{"compound": "Ni₃AuGa₂", "space_group": "#123", "method": "r²SCAN", "occupation n_3d per Ni atom": 8.9, "occupied Ni 3d band center relative to the Fermi level [eV]": -1.86, "occupation n_5d per Au atom": 9.7, "occupied Au 5d band center relative to the Fermi level [eV]": -4.71, "occupation n_4s per Ga atom": 1.1, "occupied Ga 4s band center relative to the Fermi level [eV]": -7.75}
{"compound": "Cs₆Ho₂₁S₃₄Cl", "space_group": "#12", "method": "r2SCAN+rVV10", "occupation n_5p per Cs atom": 6.0, "centroid of the occupied Cs 5p PDOS (E_VBM = 0) [eV]": -7.37, "occupation n_5d per Ho atom": 1.8, "occupation n_3p per S atom": 4.8, "centroid of the occupied S 3p PDOS (E_VBM = 0) [eV]": -1.75, "occupation n_3p per Cl atom": 5.8}